Simulation summary

Al(CH$_3$)$_3$* + CuI* → Al(CH$_3$)$_3$I* + Cu* on Al/Cu-terminated η2-CuAl(001) (b < c < a setting) by rev-vdW-DF2 (remark: this method puts whole depositions too far uphill) → Δ$_r$E for separately adsorbed species 0.74 eV
CCHCHCC(a) → CHCHC(a) + C2(a), Ti$_5$Si$_3$(0001), Si/Ti termination by optB88-vdW//rev-vdW-DF2 (remark: not checked against measurements; the program warned about an electronic state; an adsorbed atom has sunk below the surface) → Δ$_r$E for separately adsorbed species -2.28 eV
(100)-(2×1) Si$_{0.5}$Ge$_{0.5}$ with one H on each dimer atom, etch step F2(g) → 2 F (together on the site's own Si), with the surface's Ge-Si and Si-H parted, and Ge-H formed (the first reaction of F2 near the Si-Ge dimer bond of (*Ge)2(*GeH)SiH), near the site: one Ge atom starts bonded to H at 1.54, Si at 2.40, Si at 2.41, Si at 2.44 Å, 1.22 nm² cell by RPBE//r2SCAN+rVV10 (remark: not checked against measurements; one random arrangement of the alloy; other bonds change too) → reaction energy referenced to the separated reactants -6.42 eV
clean (111) surface of Al, reaction O2 → O* + O* (dissociative adsorption), surface cell area 1.10 nm² by rev-vdW-DF2//r2SCAN+rVV10 (remark: not checked against measurements) → energy of reaction, from isolated reactants to product -8.50 eV, best-site reaction energy, separated reactants to product (best of the sites found) -9.17 eV
the reaction SiHCl3* → SiHCl2* + Cl* on Ni/Si-terminated NiSi(111) precovered with 0.6 iPr-dad per nm², 1.54 nm² cell, iPr-dad: 1,4-diisopropyl-1,4-diazabutadiene by RPBE//rev-vdW-DF2 (remark: not checked against measurements) → Δ$_r$E for separately adsorbed species -1.24 eV
amorphous phase of CaMgSi$_2$O$_6$, reaction Mg-O + HF → Mg-F + H-O of one molecule with one Mg-O bond, one site selected for low TS energy, d(Mg–O) = 1.9 Å, ∠Mg–O–Si = 141°, attacked Mg with 4 O neighbors, leaving O with 1 Si and 1 Mg by rev-vdW-DF2 on r2SCAN+rVV10 geometries (remark: the same calculation in r2SCAN+rVV10 missed its lab check on reaction energies; a learned potential made the glass; other bonds change too; the search is unsure in glasses with a metal; the molecule falls apart with no barrier; the attacked bond doesn't fully break) → energy change on reaction, starting from the free gas and the gas-free glass (negative when favoured) -1.01 eV
Langmuir–Hinshelwood step cyclo[C(CHO)CHCHCHCH](a) + O(a) → cyclo[C(CO)CHCHCHCH](a) + OH(a) over Ir(100) by rev-vdW-DF2 (remark: not checked against measurements) → Δ$_r$E for separately adsorbed species -0.21 eV
hydroxylated (110) face of rutile SnO$_2$ with 4.7 terminal OH and 4.7 bridging OH per nm², reaction O-Sn(tBu)(NMe2)2* + H2O → O-Sn(tBu)(NMe2)(OH)* + HNMe2 (co-reactant's ligand exchange; following O-H* + Sn(tBu)(NMe2)3 → O-Sn(tBu)(NMe2)2* + HNMe2; the grafted Sn is bonded to one O of the surface), surface cell area 1.29 nm² by r2SCAN+rVV10 (remark: not checked against measurements; other bonds change too; sensitive to the slab's thickness) → reaction energy after desorption of the gaseous product, relative to the separated reactants -0.22 eV, energy change from separated reactants to products still adsorbed on the surface -0.81 eV, energy of desorption of the gaseous product 0.59 eV
reaction AlH(CH3)2* → Al(CH3)2* + H* on Al-terminated γ-TiAl(110) precovered with 4.4 N(CH3)2 per nm², 1.37 nm² surface supercell by rev-vdW-DF2 (remark: this method puts whole depositions too far uphill; the layer rearranges into a higher form than its reference, and a lower one may exist; an adsorbed state may be short-lived) → Δ$_r$E for separately adsorbed species -0.95 eV
the reaction RhCl(PF3)2* + Al* → Rh(PF3)2* + AlCl* on Rh(100) by optB88-vdW//rev-vdW-DF2 (remark: this method puts whole depositions too far uphill; a bond is so stretched that an adsorbate may be little more than its pieces; a ligand is bound by another atom than usual) → Δ$_r$E for separately adsorbed species -0.41 eV
reaction Ti(C6H6)* → Ti* + C6H6* on Si/Ti-terminated C54-TiSi2(131) (axes a < b < c) by rev-vdW-DF2 (remark: this method puts whole depositions too far uphill) → Δ$_r$E for separately adsorbed species 0.92 eV
amorphous phase of GeS$_2$, reaction S-S + HCl → S-Cl + H-S of one molecule with one S-S bond, d(S–S) = 2.06 Å for a single typical bond, attacked S: 1 S, 1 Ge, leaving S: 1 S, 1 Ge, 100° to the bond by r2SCAN+rVV10 (remark: this method missed its lab check on reaction energies; a learned potential made the glass; the molecule splits at another bond first) → energy change on reaction, starting from the free gas and the gas-free glass (negative when favoured) 0.77 eV
reaction AlH(iPr-amd)* → AlH* + iPr-amd* on Al-terminated Ni2Al3(10-11), iPr-amd: N,N'-diisopropylacetamidinate by rev-vdW-DF2 (remark: this method puts whole depositions too far uphill) → Δ$_r$E for separately adsorbed species -0.08 eV
surface step CHCC* → CH* + C2* on aluminum/copper-terminated θ-CuAl$_2$(101) by optB88-vdW//rev-vdW-DF2 (remark: not checked against measurements; the surface itself rearranges) → Δ$_r$E for separately adsorbed species 0.87 eV
H loss from cyclo[CH$_2$CH$_2$CH$_2$CH$_2$CH$_2$CH$_2$CH$_2$CH$_2$]* to the surface, giving cyclo[CH$_2$CH$_2$CH$_2$CH$_2$CH$_2$CH$_2$CH$_2$CH]* + H*, on Pt(111) by r2SCAN+rVV10//rev-vdW-DF2 (remark: not checked against measurements) → Δ$_r$E for separately adsorbed species -0.21 eV
Al(C$_2$H$_5$)$_3$Br(ads) → Al(C$_2$H$_5$)$_2$Br(ads) + C$_2$H$_5$(ads) on Al-terminated ZrAl3-type ZrAl$_3$(110) by rev-vdW-DF2 (remark: this method puts whole depositions too far uphill) → Δ$_r$E for separately adsorbed species -0.70 eV
slab of Si(110) whose top-layer atoms are each capped with one H, etch step (*Si)(*SiH)2Si• + F2(g) → (*Si)(*SiH)2SiF + F(g) (the dangling bond taking F from F2), 1.25 nm² supercell by HSE06-D3(BJ)//r2SCAN+rVV10 with a ωB97M-V cluster correction (remark: not checked against measurements; other bonds change too) → relative energy of the separated products (separated reactants = 0) -4.32 eV, relative energy of the adsorbed product state (separated reactants = 0) -7.92 eV, desorption energy E$_{des}$ of the volatile product 3.60 eV
reaction HI* → H* + I* on Si-terminated NiSi$_2$(111) precovered with 6.9 I per nm², 1.15 nm² surface supercell by rev-vdW-DF2 (remark: not checked against measurements; an adsorbed state may be short-lived) → Δ$_r$E for separately adsorbed species -0.86 eV
SiH$_2$I$_2$* dissociation into SiHI$_2$* and H* on Si-terminated CoSi$_2$(111) with 9.0 preadsorbed Cl atoms per nm², 1.12 nm² surface supercell by rev-vdW-DF2 (remark: not checked against measurements; the surface itself rearranges; may include a further rebuilding of the surface) → Δ$_r$E for separately adsorbed species 1.11 eV
a-Si:H with 10 at.% H (H$_{12}$Si$_{108}$ model), reaction Si-Si + CH3OH → Si-OCH3 + H-Si of one molecule with one Si-Si bond, one bond chosen as typical (2.29 Å), attacked Si coordinated by 2 H and 2 Si, leaving Si by 4 Si, angles to the bond 101°, 103°, 132° by PBE0-D3(BJ) on r2SCAN+rVV10 geometries (remark: the same calculation in r2SCAN+rVV10 missed its lab check on reaction energies; a learned potential made the glass; other bonds change too; some cells of the glass have a lower form; the attacked bond doesn't fully break) → energy change on reaction, starting from the free gas and the gas-free glass (negative when favoured) 1.65 eV
decomposition of adsorbed CNH$_2$ to adsorbed NH$_2$ and adsorbed atomic carbon on Al/Co-terminated CoAl(110) by optB88-vdW//rev-vdW-DF2 (remark: not checked against measurements) → Δ$_r$E for separately adsorbed species 0.18 eV
hydroxylated monoclinic ZrO2(001), with 7.5 bridging OH per nm², reaction O-H* + O-Zr(C5H5)(NMe2)2* → (O)2Zr(C5H5)(NMe2)* + HNMe2 (later ligand exchange; following O-H* + ZrCp(NMe2)3 → O-Zr(C5H5)(NMe2)2* + HNMe2; the grafted Zr is bonded to two O and one OH of the surface), 1.07 nm² cell by r2SCAN+rVV10 (remark: not checked against measurements) → reaction energy to the separated products 0.26 eV, ΔE$_{rxn}$,sep at the best site found 0.15 eV, reaction energy to the adsorbed products, before desorption -1.12 eV, volatile by-product desorption energy 1.38 eV
amorphous SiO$_2$ (OH/Si = 1/6, modeled as Si$_{36}$O$_{75}$H$_6$), reaction Si-O + CH3OH → Si-OCH3 + H-O of one molecule with one Si-O bond, one bond chosen as representative, 1.61 Å long, coordination 4 O at the attacked Si and 2 Si at the leaving O, angle at that O 156° by PBE0-D3(BJ) on r2SCAN+rVV10 geometries (remark: the same calculation in r2SCAN+rVV10 missed its lab check on reaction energies; the glass is a bond-switching model) → energy change on reaction, starting from the free gas and the gas-free glass (negative when favoured) 0.71 eV
Ti(0001) with 0.8×10¹⁴ cm⁻² I adsorbed on the terrace, etch step *Ti + *I → TiI(g) (the Ti is an adatom, and takes I from the terrace), surface unit cell of 1.19 nm² by RPBE//r2SCAN+rVV10 (remark: not checked against measurements; its electronic state is in doubt; r2SCAN+rVV10's magnetism here may be an artefact; the open-shell product is less sure) → reaction energy including product desorption 4.07 eV, ΔE$_{des}$ of the gaseous product 4.17 eV
elementary step *SiH$_2$I → *SiH$_2$ + *I over Sc/Si-terminated ScSi(010) (lattice parameters ordered c < a < b) by r2SCAN+rVV10//rev-vdW-DF2 (remark: not checked against measurements; a bond is so stretched that an adsorbate may be little more than its pieces) → Δ$_r$E for separately adsorbed species -0.85 eV
otherwise clean Si(001)-2×1 in which one C atom sits in the nearest like top site that has no bond to the site, reaction PH2* → PH* + H* (decomposition of an adsorbed fragment; the group's H moves to a surface Si atom that is two bonds from its site) at the two atoms of one dimer (Si-PH2 and Si-H), surface cell area 2.36 nm² by rev-vdW-DF2//r2SCAN+rVV10 (remark: not checked against measurements; a bare dimer is flat rather than buckled in some state; its electronic state is in doubt) → energy of reaction 0.41 eV
clean (111) surface of Au, reaction WF6 → WF5* + F* (dissociative adsorption), surface cell area 1.16 nm² by RPBE//r2SCAN+rVV10 (remark: not checked against measurements; a structure isn't fully relaxed) → energy of reaction, from isolated reactants to product 3.05 eV
reaction Hf(MeCp)2* → Hf(cyclo[C(CH2)CHCHCHCH])(MeCp)* + H* on Hf/N-terminated HfN(100) by optB88-vdW//rev-vdW-DF2 (remark: this method puts whole depositions too far uphill; an adsorbate's ring lies on the surface, and has nearly left its metal) → Δ$_r$E for separately adsorbed species -1.04 eV
clean (2×2)-reconstructed AlN(000$\bar{1}$) with aluminum adatoms, reaction Si2H6(g) → SiH3* + SiH3* (dissociative adsorption; SiH3 goes to the N rest atom and SiH3 to the Al adatom) at an adatom and the nearest rest atom (bare Al and bare N), surface cell area 1.00 nm² by HSE06-D3(BJ)//r2SCAN+rVV10 (remark: not checked against measurements) → energy of reaction, from isolated reactants to product -3.62 eV
Ge(110), with one H on each top Ge atom, etch step (*Ge)(*GeH)GeH2 + H(g) → (*GeH)GeH3 + *Ge• (H• breaking the Ge-Ge back bond; once the site has reacted with 1 H2), 1.36 nm² cell by RPBE//r2SCAN+rVV10 (remark: not checked against measurements) → reaction energy referenced to the separated reactants -1.64 eV
hydroxylated α-cristobalite SiO$_2$(101) with 4.9 single silanols per nm², reaction O-WCl4* + N2H4 → O-WCl3(NHNH2)* + HCl (co-reactant's ligand exchange; following O-H* + WCl5 → O-WCl4* + HCl; the grafted W is bonded to one O and one OH of the surface), surface cell area 1.63 nm² by HSE06-D3(BJ)//r2SCAN+rVV10 with a ωB97M-V cluster correction (remark: not checked against measurements; other bonds change too) → reaction energy after desorption of the gaseous product, relative to the separated reactants 0.00 eV, energy change from separated reactants to products still adsorbed on the surface -0.66 eV, energy of desorption of the gaseous product 0.66 eV
Al(CH$_3$)F(ads) → Al(CH$_3$)(ads) + F(ads) over Al(CH$_3$)-precovered (6.9 per nm²) Al/Rh-terminated RhAl(110), 1.01 nm² surface supercell by rev-vdW-DF2 (remark: this method puts whole depositions too far uphill; the layer rearranges into a higher form than its reference, and a lower one may exist; an adsorbed state may be short-lived; the surface itself rearranges) → Δ$_r$E for separately adsorbed species 0.30 eV